Simulation summary

rev-vdW-DF2 gives the elementary step TiF4* + SiI3* → TiF3* + SiFI3* on Si/Ti-terminated Ti5Si3(0001) (remark: the program warned about an electronic state) a Ti-F distance in the transition state (breaking bond) of 2.53 Å, a F-Si distance in the transition state (forming bond) of 2.06 Å, a magnitude of the transition state's imaginary frequency (rigid slab) of 149 cm-1, a net Bader charge on the adsorbate in the transition state of -1.40 e and a zero-point correction to the forward barrier of -0.03 eV.
RPBE on r²SCAN geometries gives the recoil ejection of H2O from the surface of rearranged form of amorphous HfO2 with F, then modified (added HF: 1.7 per nm²) (H2O recoiling as a unit along the outward normal, bound to the surface by 1 O–Hf bond, its O initially 0.58 Å below the uppermost atom, 1.19 nm² supercell at 0 K) (remark: not checked against measurements; a learned potential made the glass) a frozen-atom removal energy (to take neutral H2O far away with every atom frozen) of 1.12 eV.
DFT-r2SCAN gives Ti_Ga at an a-type edge threading dislocation in gallium nitride (P6_3mc, no. 186) (Burgers vector 1/3⟨11-20⟩, line along [0001], glide plane (1-100), core structure: 8 ring, one defect per 10.4 Å of line) (remark: this method missed its lab check in Si; the clean core has a lower form, which was corrected for; the core shifts or is rebuilt, so it depends on the defects' spacing) a binding energy to the dislocation (positive if they attract, Fermi level 0.5 eV above the valence band) of 0.99 eV and a binding energy to the dislocation (positive if they attract, Fermi level 2.03 eV above the valence band) of 1.51 eV.
PBEsol on rescaled r²SCAN geometries predicts that the defect pair of silicon and off-center fluorine, each replacing one aluminum atom, in aluminum (Fm-3m, no. 225) (separated by 3.27 Å, their lattice sites by 3.99 Å, 2 host atoms adjacent to both, 3 Al around F, 108-site supercell) (remark: the same calculation in r2SCAN missed its lab check on indium's pairs in Cu and Ag; may include binding to the vacancy beside F) has a binding energy (positive if they attract) of 0.001 eV.
transition-state theory with Eckart tunneling on CCSD(T)//ωB97X-D3(BJ) gives the gas-phase oxidative-addition pathway from PtCl2(CO)2 + HBr to PtHBrCl2(CO)2 (remark: the same calculation in ωB97M-V missed its lab check on rates; may be far slower at low pressure; its basis overbinds saddles with such heavy atoms, so the barrier is probably too low) a log10 of the rate constant in cm³ molecule⁻¹ s⁻¹ (100 °C, high-pressure limit) of -36.3, a log10 of the rate constant in cm³ molecule⁻¹ s⁻¹ (200 °C, high-pressure limit) of -31.5, a log10 of the rate constant in cm³ molecule⁻¹ s⁻¹ (300 °C, high-pressure limit) of -28.3 and a log10 of the rate constant in cm³ molecule⁻¹ s⁻¹ (400 °C, high-pressure limit) of -26.0.
optB86b-vdW on r²SCAN geometries predicts that Mo migration by the vacancy mechanism in AuAl2 (Fm-3m) (on Al's site, paired with a vacancy of Al) (remark: the same calculation in r2SCAN missed its lab check; may not be converged with the cell's size; a moment differs between the k-meshes) has an activation energy of diffusion at a fixed vacancy concentration of 1.11 eV.
r²SCAN ΔSCF on r²SCAN+rVV10 geometries predicts that a Ru atom (in O3Ru; bonded to 3 O, and to Ge of the surface) of reacted RuO4 (split into O2Ru (on Ge and Si), O (on Si) and O (on Ge and Si)) on OH/H-terminated Si0.5Ge0.5(100) (OH on Si and H on Ge of each dimer, alternating sides along the row) (surface coverage 0.82 nm⁻²) (remark: its lab check passed, but had no case like this; one random arrangement of the alloy; its calibration, in a metal, may not carry over; other products may be lower; less sure, as electrons probably drifted into a level that the hole pulls down; less sure for a transition metal in a compound) has a core-level Ru 3d5/2 binding energy (from the vacuum level of the adsorbate-free surface, calibrated to one measured line) of 285.84 eV.
HISS + one-dimensional multiphonon theory with HSE06 coupling predicts that the P-B pair (PSi–BSi) in quartz (silica) (P3_221, no. 154) (μ_tot(q = -1) = 1 μB, μ_tot(q = -2) = 0 μB, q = -1 in a metastable atomic configuration) (remark: one charge is never the lowest (negative U); the pair isn't bound at some charges; one vibration describes it poorly; the repulsion is overstated; such values missed their lab check badly, and real capture can be far faster) has a direct multiphonon capture cross-section at 300 K (electron capture at charge -1) of 1.8e-20 cm².
DFT-r2SCAN predicts that (0001) cleavage with Zr replacing Ru atoms at the fracture plane in ruthenium (P6_3/mmc, no. 194) (zirconium sheet concentration 3.95/nm², equivalent to 1 in every 4 primitive planar cells, neutral supercell, split at an interlayer distance of 2.13 Å) (remark: this method missed its lab check) has a change in the relaxed work of separation per Zr atom (its segregation energy from the crystal to the new surface, negative if it embrittles) of -0.97 eV and a relative change in the relaxed work of separation (from the pure crystal's) of -10.7 %.
HSE06 ΔSCF on r²SCAN+rVV10 geometries gives a C atom (in C2H6Ga; bonded to 3 H and Ga; one of 2 alike) of the adsorbed product of the step GaMe3 → GaMe2* + Me* on bare w-ZnO(10-10) (surface coverage 0.75 nm⁻²) (remark: its lab check passed, but had no case like this; the product may have lower forms) a core-level C 1s binding energy (from the vacuum level of the adsorbate-free surface, calibrated to one measured line) of 288.92 eV.
r²SCAN+rVV10 predicts that the reaction Si-O + H2 → Si-H + H-O of one molecule with one Si-O bond in Si44O66 model of amorphous SiOₓ with x = 1.5 (at one 1.66 Å bond picked for a low transition state, with the attacked Si bonded to 3 O and 1 Si, and the leaving O to 2 Si at an angle of 121° to the bond, before the molecule comes) (remark: the glass is a bond-switching model) has a Bader charge of the attacked Si of 2.34 e and a Bader charge of the leaving O of -1.63 e.
r²SCAN+rVV10 predicts that a parallel bilayer of CdI2-type ZnBr2 with its upper layer shifted 1/6 of the cell's long diagonal from AbC CaB stacking (bottom-up stacking notation with anions in capitals, the AbC AbC registry lies at 1/3) (remark: not checked against measurements) has an energy relative to AbC AbC stacking of 32.85 meV per unit cell and an interlayer spacing between the facing atomic planes of 3.615 Å.